Computed values

- Ag31 Cu1 O32 S8 Te8 (R3): r²SCAN shear modulus 16 GPa, Young's modulus 43 GPa
- RbPaO3 (Pm-3m): r²SCAN shear modulus 71 GPa, Young's modulus 183 GPa
- Ti3Co4Cu (R-3m): r²SCAN shear modulus 80 GPa, Young's modulus 207 GPa
- C3 Sc1 Sr1 (C2/m): r2SCAN+rVV10 shear modulus 35 GPa, Young's modulus 89 GPa
- Ca4 Ir1 Sn12 (Im-3m): r²SCAN shear modulus 11 GPa, Young's modulus 32 GPa
- Al2 Ge3 Ni6 Zn3 (Ia-3): r²SCAN shear modulus 72 GPa, Young's modulus 187 GPa
- Hf1 Po2 (P-3m1): r2SCAN+D4 shear modulus 16 GPa, Young's modulus 38 GPa
- Al2 Ti1 (C2/m): PBEsol shear modulus 84 GPa, Young's modulus 202 GPa
- Ba1 O4 Sr3 (Pm-3m): r2SCAN+rVV10 shear modulus 53 GPa, Young's modulus 133 GPa
- Dy2 K1 Li1 Mo4 O16 (C2/c): r2SCAN+rVV10 shear modulus 33 GPa, Young's modulus 84 GPa
- Bi1 Li7 Se2 (C2/m): r²SCAN shear modulus 26 GPa, Young's modulus 61 GPa
- Cd1 F2 H6 N2 (C2/m): r2SCAN+D4 shear modulus 19 GPa, Young's modulus 52 GPa
- CsLaIr4Ge4 (P4/nmm): PBEsol shear modulus 35 GPa, Young's modulus 87 GPa
- NdCoOsSi2 (I-4m2): r²SCAN shear modulus 99 GPa, Young's modulus 243 GPa
- O15 Ta2 V4 (P4/n): r²SCAN shear modulus 45 GPa, Young's modulus 102 GPa
- As1 Cs5 Mo4 O16 (P-1): r²SCAN shear modulus 8 GPa, Young's modulus 22 GPa
- As2 Mg7 Te6 Zn2 (P-4m2): r2SCAN+rVV10 shear modulus 15 GPa, Young's modulus 39 GPa
- O3 Pd1 Sr2 (Pmm2): r2SCAN+rVV10 shear modulus 56 GPa, Young's modulus 144 GPa
- Mo1 Ta2 Te6 (C2/m): r2SCAN+D4 shear modulus 21 GPa, Young's modulus 52 GPa
- In2 Ru3 Zr2 (I4/mmm): r²SCAN shear modulus 71 GPa, Young's modulus 184 GPa
- Be2 Ge1 N4 Si1 (Pmn21): r²SCAN shear modulus 174 GPa, Young's modulus 415 GPa
- Ge1 Se1 (P213): r2SCAN+rVV10 shear modulus 21 GPa, Young's modulus 45 GPa
- Ga1 Mo2 Zn3 (P4132): r²SCAN shear modulus 102 GPa, Young's modulus 258 GPa
- Fe1 Mg2 Os2 Ru3 Si8 (P-1): r2SCAN+rVV10 shear modulus 125 GPa, Young's modulus 311 GPa